{"compound": "orthorhombic AgPS", "space_group": "Pnma, orthorhombic", "system": "under 1 GPa", "method": "PBEsol", "D(E) averaged from about 0.4 eV below to about 0.4 eV above EF [states/eV per atom]": 0.068}
{"compound": "tetragonal CuCoC₄N₄Se₄", "space_group": "I4̄, tetragonal", "method": "PBEsol", "D(E) averaged from about 0.4 eV below to about 0.4 eV above EF [states/eV per atom]": 0.468, "spin polarisation near the Fermi level [%]": -23.20, "highest spin moment of any atom [μB]": 2.339}
{"compound": "tetragonal Cr₅B₃", "space_group": "I4/mcm, tetragonal", "method": "LDA", "D(E) averaged from about 0.4 eV below to about 0.4 eV above EF [states/eV per atom]": 0.826}
{"compound": "orthorhombic CoRhAg₁₄", "space_group": "Cmmm, orthorhombic", "method": "HSE12s", "D(E) averaged from about 0.4 eV below to about 0.4 eV above EF [states/eV per atom]": 0.272, "spin polarisation near the Fermi level [%]": -1.79, "highest spin moment of any atom [μB]": 2.052}
{"compound": "orthorhombic Be₈ZrTa₃", "space_group": "Fmmm, orthorhombic", "method": "PBEsol+SOC", "D(E) averaged from about 0.4 eV below to about 0.4 eV above EF [states/eV per atom]": 0.390}
{"compound": "monoclinic Ta₂InSe₂S₂", "space_group": "Cc, monoclinic", "system": "71% unlike-species pairs, Cc ordering", "method": "r²SCAN", "D(E) averaged from about 0.4 eV below to about 0.4 eV above EF [states/eV per atom]": 0.383, "relative energy vs. Imm2 ordering [meV/atom]": 3.087}
{"compound": "tetragonal Nb₅Si₃ (pentaniobium trisilicide)", "space_group": "I4/mcm, tetragonal", "system": "uniaxial strain ε = -1.5% along [100]", "method": "HSE06", "D(E) averaged from about 0.4 eV below to about 0.4 eV above EF [states/eV per atom]": 0.326, "strain energy [meV/atom]": 4.189, "stress along the uniaxial loading direction (positive for tension) [GPa]": -5.692}
{"compound": "orthorhombic HfZr₆In", "space_group": "Amm2, orthorhombic", "system": "uniaxial strain ε = +0.8% along [001]", "method": "HSE12s", "D(E) averaged from about 0.4 eV below to about 0.4 eV above EF [states/eV per atom]": 1.003}
{"compound": "rhombohedral Pd₄Ni", "space_group": "R3̄m, rhombohedral", "system": "alternating spin-up and spin-down (112̄0) planes", "method": "BEEF-vdW", "D(E) averaged from about 0.4 eV below to about 0.4 eV above EF [states/eV per atom]": 1.742, "highest spin moment of any atom [μB]": 0.837, "total energy relative to the FM-initialised calculation [meV per Ni atom]": 81.15}
{"compound": "C4N5S3", "space_group": "P-1", "system": "-1% biaxial strain in the (100) plane", "method": "LDA", "D(E) averaged from about 0.4 eV below to about 0.4 eV above EF [states/eV per atom]": 0.188}
{"compound": "monoclinic SnSTe", "space_group": "Pm, monoclinic", "system": "63% unlike-species pairs, Pm ordering", "method": "r²SCAN+rVV10", "remark": "doubtful: a label or description may not fit the structure that was computed", "D(E) averaged from about 0.4 eV below to about 0.4 eV above EF [states/eV per atom]": 0.169, "relative energy vs. Aem2 ordering [meV/atom]": -59.90}
{"compound": "TiMo3Se6Te2", "space_group": "Imm2", "system": "+1.5% biaxial strain in the (010) plane", "method": "r²SCAN+D3(BJ)", "D(E) averaged from about 0.4 eV below to about 0.4 eV above EF [states/eV per atom]": 0.403, "strain energy [meV/atom]": 4.959, "mean in-plane stress σ∥ (positive = tensile) [GPa]": 2.539}
{"compound": "cubic MnIn₁₂", "space_group": "Im3̄, cubic", "method": "r²SCAN", "D(E) averaged from about 0.4 eV below to about 0.4 eV above EF [states/eV per atom]": 0.452, "spin polarisation near the Fermi level [%]": -10.29, "highest spin moment of any atom [μB]": 4.055}
{"compound": "orthorhombic Se (selenium)", "space_group": "Cmme, orthorhombic", "system": "under 6 GPa", "method": "HSE06+D3(BJ)", "D(E) averaged from about 0.4 eV below to about 0.4 eV above EF [states/eV per atom]": 0.433}
{"compound": "tetragonal BaMn₂Ge₂", "space_group": "I4/mmm, tetragonal", "system": "nonmagnetic calculation", "method": "rVV10", "D(E) averaged from about 0.4 eV below to about 0.4 eV above EF [states/eV per atom]": 1.568}
{"compound": "tetragonal CdPd₅Zn₂", "space_group": "P4₂/mmc, tetragonal", "method": "LDA", "D(E) averaged from about 0.4 eV below to about 0.4 eV above EF [states/eV per atom]": 0.359}
{"compound": "orthorhombic Gd₂Ni₈PbGe", "space_group": "Immm, orthorhombic", "method": "PBEsol", "D(E) averaged from about 0.4 eV below to about 0.4 eV above EF [states/eV per atom]": 0.776, "spin polarisation near the Fermi level [%]": -0.01, "highest spin moment of any atom [μB]": 6.951}
{"compound": "orthorhombic Mo₃VS₈", "space_group": "Cmcm, orthorhombic", "method": "MS-PBEl", "D(E) averaged from about 0.4 eV below to about 0.4 eV above EF [states/eV per atom]": 0.318}
{"compound": "tetragonal Nb₃Fe₂Ni", "space_group": "I4/mmm, tetragonal", "system": "cell parameters taken from Hf₃Fe₂Ni", "method": "r²SCAN", "remark": "doubtful", "D(E) averaged from about 0.4 eV below to about 0.4 eV above EF [states/eV per atom]": 0.959, "spin polarisation near the Fermi level [%]": 22.99, "highest spin moment of any atom [μB]": 2.270}
{"compound": "Ti6RuTeSe", "space_group": "P-62c", "method": "HSE06", "D(E) averaged from about 0.4 eV below to about 0.4 eV above EF [states/eV per atom]": 0.622}
{"compound": "monoclinic Ba₂Mg₆GaSi₂", "space_group": "Cm, monoclinic", "method": "BLYP", "D(E) averaged from about 0.4 eV below to about 0.4 eV above EF [states/eV per atom]": 0.431}
{"compound": "PuCo3", "space_group": "R-3m", "method": "rVV10", "remark": "doubtful", "D(E) averaged from about 0.4 eV below to about 0.4 eV above EF [states/eV per atom]": 2.110, "spin polarisation near the Fermi level [%]": 77.37, "highest spin moment of any atom [μB]": 4.728}
{"compound": "orthorhombic Au₃AgIn₃Sb₂", "space_group": "F222, orthorhombic", "method": "r²SCAN-L", "D(E) averaged from about 0.4 eV below to about 0.4 eV above EF [states/eV per atom]": 0.331}
{"compound": "rhombohedral Mo₆Al₇", "space_group": "R3̄m, rhombohedral", "method": "optB88-vdW", "D(E) averaged from about 0.4 eV below to about 0.4 eV above EF [states/eV per atom]": 0.574}